We ran r²SCAN on HSE06 geometries on B on Si's site next to a vacancy of Si in 3C-SiC (space group F-43m) (3C polytype, charge -1, spin 1, about Cs symmetry, nucleus: C with 3 Si at 1.84 to 1.85 Å, 3.4 Å from the atom with the most spin, mean of 2 alike) (remark: the ground state is unsure; may be spin-contaminated; in a test radical the isotropic part was over 25% off the all-electron value) and found that its A_iso(¹³C) is 79.4 MHz and its b(¹³C) (where A∥ = a + 2b) is 29.9 MHz.
When Be on C's site next to interstitial H in C (space group Fd-3m) (charge 0, spin 1/2, about Cs symmetry, nucleus: C with 3 C at 1.50 to 1.52 Å and 1 Be at 1.58 Å, 2.74 Å from the atom with the most spin, mean of 2 alike) is calculated with HSE06 (remark: probably depends on the cell's size), the A_iso(¹³C) is 6.02 MHz, the b(¹³C) (where A∥ = a + 2b) is 5.72 MHz, the local spin population from Voronoi analysis is 0.039 electrons, the PAW-sphere s spin population of the atom is 0.002 electrons and the N_p↑ − N_p↓ in the atom's PAW sphere is 0.029 electrons.